V_Cr^{0} in AlCr4Te8 (space group F-43m) (26-atom supercell) was studied in SCAN+rVV10, where its density of states within about 0.4 eV of the Fermi level equals 0.363 states/eV per atom, its spin polarisation near the Fermi level equals 20.25 %, its net spin moment of the cell equals 17.18 μB and its largest spin moment on one atom equals 3.295 μB.
SnCu2Te3 (space group Cc) was studied in r²SCAN, where its density of states within about 0.4 eV of the Fermi level equals 0.183 states/eV per atom.
Vac_Zr^{0} in Rh6VZr (space group P4/mmm) (32-atom supercell) was studied in r2SCAN+D3(BJ), where its density of states within about 0.4 eV of the Fermi level equals 0.852 states/eV per atom.
Sn_Ag^{0} in SnAuAg (space group F-43m) (24-atom supercell) was studied in PBEsol, where its density of states within about 0.4 eV of the Fermi level equals 0.359 states/eV per atom.
Mo_Ta (site 2 of 3) in Ta5TiC3 (space group R3) (on 1 of 20 sublattice sites) was studied in WC, where its density of states within about 0.4 eV of the Fermi level equals 0.473 states/eV per atom.
Al2Co2RhIrMn2 (space group P-4m2) was studied in BEEF-vdW, where its density of states within about 0.4 eV of the Fermi level equals 0.596 states/eV per atom, its spin polarisation near the Fermi level equals 71.27 % and its largest spin moment on one atom equals 2.968 μB.
Within LDA, Zr7TiN8 (space group P4/mmm) is found to have a density of states within about 0.4 eV of the Fermi level of 0.346 states/eV per atom.
Within PBEsol, V_Fe^{0} in GaNiFeNb (space group F-43m) (32-atom supercell) (remark: doubtful) is found to have a density of states within about 0.4 eV of the Fermi level of 0.707 states/eV per atom, a spin polarisation near the Fermi level of -0.17 %, a net spin moment of the cell of 9.308 μB and a largest spin moment on one atom of 1.366 μB.
B_C (site 2 of 5) in ordered Ta0.2Nb1.8C (space group P3m1) (20% B substitution) was studied in MGGAC, where its density of states within about 0.4 eV of the Fermi level equals 0.426 states/eV per atom.
Within r2SCAN+SOC, Vac_V^{0} (site 1 of 5) in IrMoV14 (space group P4/mmm) (32-atom supercell) is found to have a density of states within about 0.4 eV of the Fermi level of 1.239 states/eV per atom.
Within PBEsol, V_Rh^{0} in Rh3Ca2P (space group R-3m) (24-atom supercell) is found to have a density of states within about 0.4 eV of the Fermi level of 0.485 states/eV per atom.
O_N (next to 4 Ti and 2 Zr) in MoTi2ZrN2 (space group P2/m) (on 1 of 8 sublattice sites) was studied in vdW-DF3-opt1, where its density of states within about 0.4 eV of the Fermi level equals 0.532 states/eV per atom.